First-principles data

* Cu3AgSb4 (space group Cm): PET-OMat-S (machine-learned potential) elastic Debye temperature 191.0 K
* ZnIr₂Zr (space group Fm3̄m, no. 225), (110) facet, 8.9 Å film: r2SCAN-L density of states within about 0.2 eV of the Fermi level 0.450 states/eV per atom
* ZrSHBr, neutral Zr vacancy in a sheet, 48-atom cell: PBEsol calculated widest gap near the Fermi level 1.689 eV, calculated gap between filled and empty levels 0.121 eV
* Al₄Ga₂As₅Sb (space group Cm, no. 8), S substitutional on As (S_As) (site 2 of 5), 1 in 15: PET-MAD-S 1.6 (machine-learned potential) substitution energy -0.5 eV
* silicon(IV) oxide (space group P1, no. 1): r2SCANh calculated widest gap near the Fermi level 7.392 eV, calculated gap between filled and empty levels 7.392 eV [experimental value: SiO2 (amorphous, fused silica): band gap 9.0 eV (298 K)]
* ThPo2Br2 (space group C2/m): HSE06 calculated band gap 0.0 eV
* Ru₂MnTa₃, slab model of the (110) surface, about 9 Å thick, with Fe for the outermost Mn: r2SCAN calculated band gap 0.0 eV
* Al₇Ag₂La₃ (space group R3̄m, no. 166), Pb substitutional on Ag (Pb_Ag), 1 in 8: HSEsol density of states within about 0.4 eV of the Fermi level 0.293 states/eV per atom